Compound  Space group  System  Method  Result
cubic Ho3NTl  Pm-3m, No. 221  -  RPA on RPBE's orbitals, for r2SCAN's lowest face  surface energy by the RPA 1.35 J/m²
Bi4TeSe2  R-3m  -  r2SCAN+D4  elongation of the equilibrium shape 1; flatness of the equilibrium shape 2.18; share of the equilibrium shape on its main form of face 48 %; mean surface energy of the equilibrium shape 0.33 J/m²; formation energy of a 5 nm particle -0.157 eV per atom; sphericity of the equilibrium shape 0.82
monoclinic In32O47Se  C2, No. 5  -  r2SCANh  volume 13 Å³ per atom
Mg2Pd3Sb  P-3m1  -  r²SCAN  volume 17 Å³ per atom
triclinic Au8Br8Cs8I15Mn  P1, No. 1  -  HSEsol  largest atomic moment 4.41 μB; magnetisation 0.03 T
Ba8Sr23RuO32  Pmmm  -  r²SCAN  shear modulus 49 GPa; Young's modulus 123 GPa
monoclinic Ge2HoInO7  C2, No. 5  -  HSE06  density 6.06 g/cm³; energy above competing phases 1 meV/atom
rhombohedral MgOSc2  R-3m, No. 166  -  r2SCAN+rVV10  bulk modulus 83 GPa
orthorhombic PtSiTi  Pnma, No. 62  -  BEEF-vdW  formation energy -1.0 eV per atom
orthorhombic Ga7Mo8O32V  Fmm2, No. 42  -  r2SCAN+U  volume 11 Å³ per atom
triclinic Al3LiN4Sr  P-1, No. 2  -  r²SCAN  shear modulus 99 GPa; Young's modulus 239 GPa
rhombohedral AlPSZn  R3m, No. 160  -  r2SCANh  volume 20 Å³ per atom
orthorhombic Ba3O4Sn  Pmn2_1, No. 31  H interstitial  derived from the study of a defect (r2SCAN, against HSE06's band edges), and from the study of self-trapping (r2SCAN, with the carrier's self-interaction removed)  cost of replacing a hole by a proton -0.73 eV
Sc4Si2N  I4/mmm  -  r²SCAN  bulk modulus 108 GPa
HgZn3Se4  I-42m  -  r2SCAN+rVV10  magnetic moment 0.0 μB per atom
triclinic Ca3La2O12Sb2Sr  P1, No. 1  -  HSE06  formation energy -2.7 eV per atom